GaSb (110) surface, otherwise clean, reaction Cl* + H* → HCl(g) (recombinative desorption) at two bonded surface atoms (Ga-Cl and Sb-H), 1.58 nm² surface cell
functional: transition-state theory on ωB97M-V//r2SCAN+rVV10
remark: r2SCAN+rVV10 missed its lab check on barriers
log10 of the rate constant of crossing the barrier in s⁻¹ (400 °C): 1.7
log10 of the rate constant of crossing the barrier in s⁻¹ (550 °C): 3.8
log10 of the rate constant of crossing the barrier in s⁻¹ (700 °C): 5.3

TiAlN2 (space group I41/amd), chlorine in an interstitial position (Cl_i), most stable site, Cl replaces N and kicks it off its lattice site, Cl bonded to 3 Al, 3 Ti and 5 N, displaced N off-lattice, Cl from HCl releasing H2
functional: r²SCAN
remark: not checked against measurements; the small cell strains the interstitial, raising its energy
solution energy (without zero-point energy): 8.49 eV
solution energy (with zero-point energy): 8.51 eV

(0001) surface of β-Si3N4 terminated by F (6.0 nm⁻²) and NH (6.0 nm⁻²), etch step (*N)SiF3 + HF(g) + H2O(g) → *NH + H2O(g) + SiF4(g) (HF breaking the last Si-N back bond, with H2O as the proton's relay; once the site has reacted with 2 HF), 1.50 nm² surface cell
functional: r2SCAN+rVV10
remark: this method missed its lab check on barriers
activation barrier (from the adsorbed state): 1.19 eV
transition-state energy (relative to the separated reactants): 0.06 eV
reverse barrier (from the adsorbed products): 1.67 eV

MoO2Br2* → MoO2Br* + Br* on Mo3Si(110), Si-terminated, 3.7 N(CH3)2 nm⁻² precoverage, surface cell area 1.35 nm²
functional: rev-vdW-DF2
remark: this method missed its lab check on clean surfaces' barriers; the barrier may be too high, as the path starts above the reactants' lowest state; the layer rearranges into a higher form than its reference, and a lower one may exist; the search may have missed a lower arrangement of the layer
energy of the transition state relative to the gas-phase reactant: -1.78 eV
energy of the transition state less that on the clean surface, both relative to the gas: 1.10 eV

antipolar o-Hf0.5Zr0.5O2 (Pbca) with 3.12% Be cation substitution compensated by 1.56% vacancies on the O sublattice, epitaxially strained to the (001) plane of the polar phase at -2% biaxial strain, in its own lowest-energy orientation, single Zr16Hf15BeO63 SQS
functional: HSE06 on r2SCAN+rVV10 geometries
remark: not checked against measurements
highest filled level relative to the polar Pca21 film's (aligned at the anions): -0.10 eV
lowest empty level relative to the polar Pca21 film's (aligned at the anions): -0.06 eV

adsorbate-free (111) surface of CoSi2 with Si/Co/Si as its top three atomic layers, C atom (bonded to 3 H and C; one of 3 alike) of intact adsorbed tBuOH, coverage = 0.91/nm2
functional: r2SCAN+rVV10
bond length C-H: 1.09 Å
bond length C-C: 1.51 Å
height above the adsorbate-free surface's top heavy atom: 3.3 Å

reaction CH3CH2I* → CH2CH2I* + H* on Ru(0001) precovered with 1.3 hfac per nm², 1.59 nm² cell, hfac: hexafluoroacetylacetonate
functional: harmonic transition-state theory on RPBE//rev-vdW-DF2
remark: any barrier to entering the layer is left out; may be too fast, as any rise to the separated fragments isn't counted; a reactant or product has no intact minimum; further bonds break past the saddle
log10 of the reaction probability per collision from the gas (300 °C, if the layer doesn't block it): -0.3

B4 zinc oxide, silver-vacancy pair (AgZn–VZn), charge -2, spin 1/2, about Cs symmetry, nucleus: O with 3 Zn at 1.93 to 1.94 Å and 1 Ag at 2.39 Å, 2.39 Å from the atom with the most spin, mean of 2 alike
functional: r2SCAN on HSE06 geometries
quadrupole coupling eQVzz/h of ¹⁷O: 1.18 MHz
net spin on the atom (in its Voronoi cell): 0.075 electrons

Si–O bond cleavage in the low-k organosilicate cluster model Si(CH3)2(OH)–OSi(OH)3 by OH⁻ with N(CH3)4⁺ in aqueous solution, 1 M pre-complexed etchant, +3 explicit H2O, associative route
functional: B3LYP-D4/C-PCM
remark: this method missed its lab check
Gibbs energy rise at 25 °C (between the two points that set ωB97M-V's barrier): 102.1 kJ/mol

adsorbate-free Ta(110), surface Ta atom (bonded to 10 Ta, and to Si of the adsorbate; level with the adsorbate-free surface's top heavy atom) beside reacted SiMe3Cl (split into C3H9Si (on Ta) and Cl (on Ta)), coverage = 0.81/nm2
functional: r2SCAN ΔSCF on r2SCAN+rVV10 geometries
remark: its lab check passed, but had no case like this; other products may be lower
core-level Ta 4f7/2 binding energy (from the Fermi level, calibrated to one measured line): 21.87 eV
core-level Ta 4f7/2 binding-energy shift (relative to the substrate's own line): 0.30 eV
initial-state part of the Ta 4f7/2 shift (relative to the substrate's own line): 0.37 eV
final-state (screening) part of the Ta 4f7/2 shift (relative to the substrate's own line): -0.07 eV

bare (110) surface of NiAl, ordered monolayer of the carboxylic acid C7H6O2 (R-COOH → RCOO* + ½ H2, R = phenyl), 2-molecule cell, 4.33 molecules/nm²
functional: rev-vdW-DF2
remark: this kind of calculation missed its lab check; such tilts were far too large
mean tilt of the tails from the surface normal: 12 degrees

a-In–Ga–Zn–O with cation ratio In:Ga:Zn = 4:1:1, In atom (with a share of the trapped electrons; neighbours O at 2.12, 2.19, 2.24 and 2.30 Å; nearest metal Zn at 2.99 Å; 5.56 Å from the defect) at interstitial H (charge -1; as a hydroxyl; nearest metals In at 2.4 Å, Ga at 2.5 Å, In at 2.5 Å, In at 2.6 Å and Zn at 2.7 Å)
functional: LAK on r2SCAN geometries
remark: such values missed their lab check, which had only other elements; a learned potential made the glass; it may ionize in a larger cell; metals trap two of the electrons, and in HSE06 such forms are almost never as stable as charge +1; includes a lasting rearrangement of the glass
quadrupole coupling C_Q of ¹¹⁵In: 285 MHz
field-gradient asymmetry η: 0.41

Ru_i in amorphous WO3, lowest-energy site per supercell, averaged over supercells
functional: HSE06 on r2SCAN geometries
remark: not checked against measurements; a learned potential made the glass; this method may prefer other sites
transition level above valence band (+3/+2): 2.75 eV

baddeleyite-type hafnium oxide, nitrogen-sulfur pair (NO–SO), charge 0, spin 1/2, on the O site with 4 Hf at a mean 2.20 Å and the O site with 3 Hf at a mean 2.08 Å, about C1 symmetry, nucleus: O with 3 Hf at 2.02 to 2.23 Å, 4.86 Å from the atom with the most spin
functional: HSE06
remark: this charge is never the stable one
principal ¹⁷O hyperfine value (smallest in size): -1.93 MHz
principal ¹⁷O hyperfine value (middle in size): -2.03 MHz
principal ¹⁷O hyperfine value (largest in size): -14.8 MHz
core-polarization part of the isotropic ¹⁷O hyperfine coupling: 3.49 MHz

Co (space group Fm-3m), kink in the step along [011] on the (100) surface, unreconstructed, from the vicinal (11 -2 1) surface with kinks 7.3 Å apart and terraces 9.0 Å wide
functional: PBEsol
lowering of the kink energy by relaxation: 18 meV
number of missing neighbours per kink (within 2.94 Å, beyond the straight step's): 1

regular Si–O bond, near-interface, SiO2 on Si0.5Ge0.5(001), strained to Si, 0.8 Å into the amorphous SiO2 from interface 1, total charge 0, reaction: among the atoms of Si-O + H2O, a step that breaks O-H and forms Si-O, Si-O and O-H
functional: r2SCAN + harmonic transition-state theory
remark: one path at one site in one model; a more direct path may be much lower; only H's modes are counted, with one too many at the saddle; no tunnelling; not checked against measurements
kinetic isotope effect on the forward rate, hydrogen over deuterium (at 125 °C): 1.9
kinetic isotope effect on the forward rate, hydrogen over deuterium (at 400 °C): 1.4
kinetic isotope effect on the reverse rate, hydrogen over deuterium (at 125 °C): 1.7
kinetic isotope effect on the reverse rate, hydrogen over deuterium (at 400 °C): 1.4